According to PBEsol, Nb1 Ta1 Te6 V1 (No. 8) has an average bond length from Ta to its 6 closest atoms of 2.772 Å and an average bond length from V to its 6 closest atoms of 2.677 Å.
According to HSE06, GeSiN2O (Cc) has a computed electronic band gap of 5.34 eV.
According to LDA, ordered W$_{0.5}$Mo$_{0.5}$Al$_5$ (No. 149) has an electronic DOS in a window of about ±0.4 eV centered on the Fermi energy of 0.199 states/eV per atom.
At the HSE06@PBE level, C1 O4 Si1 (No. 20) shows a computed largest E$_g$ near the Fermi energy of 8.383 eV and a computed ε(lowest unoccupied) − ε(highest occupied) of 8.383 eV.